The (101) surface plane of HfSi [Cmcm] was studied in r2SCAN meta-GGA, where its surface energy equals 1.62 J/m2.
YPt5Al2 [I4/mmm] was studied in r2SCAN meta-GGA, where its net magnetic moment equals 0.00 μB/atom.
Within r2SCAN meta-GGA, Cd3Hf2O7 [Cmc21] is found to have a formation energy of -2.50 eV/atom.
Within r2SCAN, for the best-conducting or the mean polarisation, Nd$_4$InTe$_3$ [I4/mmm] (remark: above a zero of ε1 at 0.71 eV that is too damped to count) is found to have an energy of the lowest plasmon for the best-conducting or the mean polarisation of 13.76 eV.
Sc4O4TeS2 [Amm2] was studied in r2SCAN meta-GGA, where its net magnetic moment equals 0.00 μB/atom.
Ni$_3$InGa$_2$ [P6/mmm] was studied in DFT (PBEsol), where its bulk modulus equals 139 GPa.
L11 NiCu [R-3m] was studied in r2SCAN, from the optical spectrum, where its plasma energy of the free electrons equals 5.71 eV.
GdZn$_3$N$_3$ [P6$_3$/mmc] was studied in r2SCAN meta-GGA, where its largest atomic moment equals 6.87 μB, its magnetisation equals 0.00 T and its lead of parallel spins over the best other order equals -1 meV per magnetic atom.
ZnIn$_2$GeN$_4$ [I-42m] was studied in HSE06, with r2SCAN's spin-orbit correction, where its calculated band gap in the photodiode equals 1.54 eV.
Mg$_3$ZnS$_4$ [P-43m] (temperature: 300, mass of: Mg, mass: 65.4) was studied in Boltzmann equation in the hybrid HSE06, with Mg's mass set to 65.4, where its mean lattice thermal conductivity at 300 K by the Boltzmann equation in HSE06, with one element's mass changed equals 24.83 W/(m K), its lattice thermal conductivity in its best direction at 300 K by the Boltzmann equation in HSE06, with one element's mass changed equals 24.83 W/(m K), its lattice thermal conductivity in its worst direction at 300 K by the Boltzmann equation in HSE06, with one element's mass changed equals 24.83 W/(m K), its ratio of the best direction's lattice thermal conductivity to the worst's at 300 K by the Boltzmann equation in HSE06, with one element's mass changed equals 1.00, its mean lattice thermal conductivity with one isotope of each element at 300 K by the Boltzmann equation in HSE06, with one element's mass changed equals 26.70 W/(m K) and its mean width of the phonons, as a share of their frequency, at 300 K by the Boltzmann equation in HSE06, with one element's mass changed equals 1.50 %.
spinel MnCr$_2$O$_4$ was studied in r2SCAN+U, where its free path beyond which half of the heat is carried at 300 K by the Boltzmann equation in r2SCAN+U equals 163.0 nm and its share of the heat-carrying phonons' scattering that is by four-phonon collisions at 300 K by the Boltzmann equation in r2SCAN+U equals 3.0 %.
Within r2SCAN+rVV10, Ga4BiSb3 [P-43m] (wavelength: 270, thickness: 10) is found to have a share of sunlight that a flat surface absorbs of 56 %, a transmittance of daylight through a film 10 nm thick of 29 %, a width of the hyperbolic range of photon energy of 0.00 eV and a contrast of the reflectance between polarisations at 270 nm of 0 points.